According to PET-OMAD-S (machine-learned potential), SrPb3S4 in R-3m, rhombohedral (+1% uniaxial strain along [1-100], other dimensions held) has a strain energy of 0.694 meV per atom and a σ (uniaxial, tension positive) of 0.846 GPa.
At the hybrid DFT (HSE06) level, HfZrSe2Te2 in P-3m1, trigonal (remark: doubtful: it includes the strain energy of another functional's geometry) shows an enthalpy of formation of -1.3 eV/atom.
At the PBEsol+DMFT level, NbRh3 in Pm-3m shows a max. long-lived d moment (PM state) of 0.064 Bohr magnetons, a max. instantaneous d moment of 1.702 Bohr magnetons and a ratio of the quasiparticle effective mass to the band mass of 1.149.
According to DFT-PBEsol, RbKAuAs in P21/m (remark: doubtful) has a low-frequency dielectric constant of 13.
At the hybrid DFT (HSE06) level, SrMgInAl2 in Imm2, orthorhombic (remark: doubtful: it includes the strain energy of another functional's geometry) shows an enthalpy of formation of -0.3 eV/atom.
At the DFT (r2SCAN) level, CaCoAuGe2 in F222, orthorhombic shows a computed energy band gap of 0.0 eV.
At the MS2 level, Mo2Al in P-3m1, trigonal shows an enthalpy of formation of -0.2 eV/atom.
At the DFT-PBEsol level, Cu2CdGeS2Te2 in C2, monoclinic shows an atomic volume of 23 Å3/atom.
At the PET-OMAD-S (machine-learned potential) level, ScPd2Zn2 in P-3m1 (remark: without LO-TO splitting) shows a highest Γ-point phonon frequency of 240 cm^-1.
According to HSE12s, TaRu2In in Fm-3m (remark: doubtful) has a computed min. direct gap of 0.618 eV.
At the HSE03 level, TiHfSb in I4/mmm shows a frequency of the lowest Γ-point optical mode (negative values denote imaginary frequencies) of 81.44 cm^-1.
At the DFT-PBEsol level, InAl3P3Sb in R3m, rhombohedral shows an effective mass of electrons of 0.33 mₑ.